Computed values

| Formula | Symmetry | Functional | Calculated lowest direct band-gap energy E_dir [eV] |
|---|---|---|---|
| CsGaTe2 | #40 | MN12-SX | 2.020 |